{"formula": "substitutional B on the Cu site in amorphous Cu50Zr50", "case": "mean of the per-site values", "xc": "r2SCAN", "remark": "not checked against measurements; a learned potential made the glass; only 2 sites gave a value; sites were chosen for an easy hop of the host's atom", "vacancy-mediated migration barrier into an adjacent Cu vacancy [eV]": 1.16}